amorphous InGaZnO₄ cooled from the melt at 270 K/ps, Ga atom (bonded to 4 O; 3.31 Å from the defect) at an O vacancy (charge 0; the missing O was bonded to 2 In, 1 Ga and 1 Zn; nearest metals Ga at 1.5 Å, Zn at 2.2 Å, In at 2.3 Å, In at 2.8 Å and Ga at 3.3 Å) by LAK on r2SCAN geometries (remark: such values missed their lab check; a learned potential made the glass) => ⁷¹Ga NMR quadrupolar coupling parameter C_Q 15.7 MHz
Ga₂O₃ in the amorphous phase, Ga atom (bonded to 4 O at 1.81 to 1.90 Å), melt-quench model no. 2, without defects by r2SCAN (remark: such values missed their lab check; a learned potential made the glass) => ⁷¹Ga NMR quadrupolar coupling parameter C_Q 26.8 MHz, asymmetry parameter η of the electric field gradient tensor 0.20